Compound & Case & Theory & Remark & Result \\
\hline
amorphous multicomponent oxide with In, Ga and Zn cations in a mole ratio of 2:1:2 & metal with a share of the trapped electrons at an O vacancy holding one H (charge -1; with two electrons trapped on metals) & HSE06 on r2SCAN geometries & such values missed their lab check, which had only other elements; a learned potential made the glass; most sites may ionize in a larger cell; some sites aren't minima in HSE06; some sites include a lasting rearrangement of the glass; most sites are probably less stable than at charge +1 & average absolute quadrupolar coupling constant C_Q of In-115, 3 sites bonded to 4 O and 1 H 241 MHz; unsigned ¹¹⁵In QCC (C_Q), avg. of the 5 sites with In–O CN of 5 261 MHz \\
amorphous ternary oxide containing indium and zinc in a mole ratio of 5 to 1 & metal atom (of those within 4 Å) whose 1s level changes most at an O vacancy (charge +2) & LAK on r2SCAN geometries & such values missed their lab check, which had only other elements; a learned potential made the glass; some sites aren't minima in HSE06; some sites include a lasting rearrangement of the glass & average magnitude of C_Q = e²qQ/h for ¹¹⁵In over 28 sites where the species is In 254 MHz; ¹¹⁵In nuclear quadrupole coupling constant C_Q (absolute value, minimum over 28 indium sites) 89 MHz; max. absolute ¹¹⁵In QCC (C_Q, 28 In sites) 488 MHz; standard deviation (1σ) of the magnitude of the ¹¹⁵In quadrupolar coupling constant C_Q over 28 In sites 90 MHz; unsigned ¹¹⁵In QCC (C_Q), avg. of the 6 sites with In–O CN of 4 335 MHz; unsigned ¹¹⁵In QCC (C_Q), avg. of the 18 sites with In–O CN of 5 234 MHz \\
amorphous multicomponent oxide with In, Ga and Zn cations in a mole ratio of 2:1:1 & metal with a share of the trapped electrons at interstitial H (charge -1; with two electrons trapped on metals) & HSE06 on r2SCAN geometries & such values missed their lab check, which had only other elements; a learned potential made the glass; most sites may ionize in a larger cell; some sites aren't minima in HSE06; most sites include a lasting rearrangement of the glass; most sites are probably less stable than at charge +1 & average magnitude of C_Q = e²qQ/h for ¹¹⁵In over 45 sites where the species is In 285 MHz; ¹¹⁵In nuclear quadrupole coupling constant C_Q (absolute value, minimum over 45 indium sites) 125 MHz; max. absolute ¹¹⁵In QCC (C_Q, 45 In sites) 541 MHz; standard deviation (1σ) of the magnitude of the ¹¹⁵In quadrupolar coupling constant C_Q over 45 In sites 95 MHz; unsigned ¹¹⁵In QCC (C_Q), avg. of the 10 sites with In–O CN of 3 351 MHz; unsigned ¹¹⁵In QCC (C_Q), avg. of the 24 sites with In–O CN of 4 272 MHz \\
amorphous multicomponent oxide with In, Ga and Zn cations in a mole ratio of 3:1:2 & metal atom (of those within 4 Å) whose 1s level changes most at an O vacancy (charge +2) & LAK on r2SCAN geometries & such values missed their lab check, which had only other elements; a learned potential made the glass; some sites aren't minima in HSE06; some sites include a lasting rearrangement of the glass & average magnitude of C_Q = e²qQ/h for ¹¹⁵In over 17 sites where the species is In 266 MHz; ¹¹⁵In nuclear quadrupole coupling constant C_Q (absolute value, minimum over 17 indium sites) 81 MHz; max. absolute ¹¹⁵In QCC (C_Q, 17 In sites) 402 MHz; standard deviation (1σ) of the magnitude of the ¹¹⁵In quadrupolar coupling constant C_Q over 17 In sites 86 MHz; unsigned ¹¹⁵In QCC (C_Q), avg. of the 11 sites with In–O CN of 5 276 MHz \\